DFT results

At the r²SCAN level, orthorhombic Ti3CoB2 in Amm2 (remark: the magnetic order is undecided) shows a magnetic moment per atom of 0.00 Bohr magnetons per atom.

According to r²SCAN, tetragonal SrIn4 in I4/mmm has a magnetic moment per atom of 0.00 Bohr magnetons per atom.